Computed values

In the lab, Al3Ni2 (P-3m1) shows a formation enthalpy of -67.5 kcal/mol (298 K).
Task: estimate the rev-vdW-DF2 result for Al3Ni2 (Cmmm, No. 65) (remark: doubtful: it includes the strain energy of another functional's geometry).
Answer: E_f -0.5 eV/atom

Task: estimate the RPA@PBEsol result for PdPt2Rh (P4/mmm, No. 123) (remark: doubtful: it includes the strain energy of another functional's geometry).
Answer: E_f 0.0 eV/atom

Q: What does rev-vdW-DF2 give for In2S2Se2Sr (Cccm, No. 66) (remark: doubtful: it includes the strain energy of another functional's geometry)?
A: The E_f is -1.1 eV/atom.

Q: What does HSE06 give for AgCd2Pt (P4/mmm, No. 123)?
A: The E_f is -0.3 eV/atom.

Task: estimate the LDA result for AgCoSn4 (P4/mmm, No. 123).
Answer: E_f -0.1 eV/atom

Task: estimate the LDA result for Ti3Sn (Cmcm) (remark: doubtful: it includes the strain energy of another functional's geometry).
Answer: E_f -0.3 eV/atom

Task: estimate the PBEsol result for MoNbNiTa (F-43m, No. 216).
Answer: E_f -0.1 eV/atom

Q: What does PBEsol give for FGaK2O2 (P-3m1, No. 164)?
A: The E_f is -2.0 eV/atom.

Q: What does rVV10 give for CSn3 (R-3m, No. 166) (remark: doubtful: it includes the strain energy of another functional's geometry)?
A: The E_f is 0.5 eV/atom.

Task: estimate the PET-MAD-S 1.6 (machine-learned potential) result for AlNbRh2 (Fm-3m, No. 225).
Answer: E_f -0.7 eV/atom

Q: What does LDA give for ordered AgAl0.5Ga0.5O2 (P-3m1, No. 164) (m/n superlattice, m = 1, n = 1) (remark: doubtful: it includes the strain energy of another functional's geometry)?
A: The E_f is -1.9 eV/atom.

Q: What does N12 give for Mo3N4Ti (P-3m1, No. 164)?
A: The E_f is -0.7 eV/atom.

Task: estimate the r2SCAN+SOC result for AgSn2 (I4/mcm, No. 140).
Answer: E_f 0.1 eV/atom

Q: What does PBEsol give for Au4V (I4/m, No. 87) (remark: not the ground state)?
A: The E_f is 0.0 eV/atom.

Q: What does LDA give for HfZrMoNi (P4mm) (remark: doubtful: it includes the strain energy of another functional's geometry)?
A: The E_f is -0.2 eV/atom.

Task: estimate the r2SCAN+D3(BJ)-ATM result for Mg2N3Nb (C2/m, No. 12).
Answer: E_f -1.3 eV/atom